Calculated properties

Calculations on trigonal ZnCdMg₄O₆ (P3̄m1, trigonal) (uniaxial strain ε = -2.4% along [0001]) with M06-HF yield a computed band gap of 11.83 eV.

Calculations on Ga2AlP3 (P3m1) with PBEsol yield a computed band gap of 1.34 eV.

Calculations on orthorhombic Ga₆InAs₅Sb₂ (Imm2, orthorhombic) (under 4.5 GPa) with r²SCAN yield a computed band gap of 0.52 eV.

With sX-LDA, we obtain for monoclinic ordered Cd₀.₂₅Hg₀.₂₅Zn₀.₅S (Cm, monoclinic) (uniaxial strain ε = +1.5% along [010]) a computed band gap of 1.76 eV.

Calculations on orthorhombic PtIrMoW (Pmmm, orthorhombic) with HSE12 yield a computed band gap of 0.00 eV.

Calculations on Sr2Mn2OTe2F2 (I4/mmm) with PBEsol+DMFT yield a computed band gap of 3.04 eV.

With HSE06, we obtain for monoclinic Hg₄Mg₂SeS₅ (Cm, monoclinic) a computed band gap of 1.45 eV.

With r²SCAN, we obtain for tetragonal ordered Mg₀.₅Zn₀.₅PbAs₂ (I4̄, tetragonal) (uniaxially strained by +2.4% along [100], zero transverse strain) a computed band gap of 0.00 eV.

Calculations on YInGa (P3m1) (on the lattice of LaInGa) with PBEsol yield a computed band gap of 0.00 eV.

Calculations on monoclinic BiAgO₂ (C2/m, monoclinic) with RS-DDH yield a computed band gap of 2.81 eV.

Calculations on monoclinic SnHgCu₂Se₃Te (Cm, monoclinic) (-0.5% (010) biaxial strain) with rVV10 yield a computed band gap of 0.00 eV.

With HSE06, we obtain for orthorhombic LiCN (Pmmn, orthorhombic) a computed band gap of 5.78 eV.

With HSE06, we obtain for orthorhombic NbAlO₄ (Cmmm, orthorhombic) a computed band gap of 3.05 eV.

Calculations on monoclinic HgZn₂AsI₃ (Pm, monoclinic) with BEEF-vdW yield a computed band gap of 0.66 eV.

With BLYP, we obtain for tetragonal ordered CdS₀.₈Se₀.₂ (I4̄, tetragonal) a computed band gap of 0.94 eV.

Calculations on trigonal GaSnAgF₆ (P312, trigonal) with optB88-vdW yield a computed band gap of 2.64 eV.

Calculations on monoclinic TiLa₂MgO₆ (C2/m, monoclinic) (uniaxial strain ε = +2.4% along [001]) with r²SCAN yield a computed band gap of 3.57 eV.

Calculations on rhombohedral IrAuS₂ (R3̄m, rhombohedral) (uniaxially strained by +2% along [0001], zero transverse strain) with HSE06 yield a computed band gap of 2.04 eV.

With HSE06, we obtain for CoMo3 (Immm) (+0.5% uniaxial strain along [001]) a computed band gap of 0.00 eV.

Calculations on orthorhombic PdCs₂H₃Cl (Amm2, orthorhombic) with r²SCAN yield a computed band gap of 2.70 eV.

Calculations on antiperovskite Mn4N (Pm-3m) (at 3 GPa) with HSE06 yield a computed band gap of 0.00 eV.

Calculations on rhombohedral CoLa (R3̄m, rhombohedral) with HSE06 yield a computed band gap of 0.00 eV.

With LDA (VWN), we obtain for tetragonal ZnV₂Zr₃ (P4/mmm, tetragonal) (same cell size and shape as Zr₃Ti₂Zn) a computed band gap of 0.00 eV.

With HSE06, we obtain for orthorhombic Al₃Pt₅ (Cmmm, orthorhombic) a computed band gap of 0.00 eV.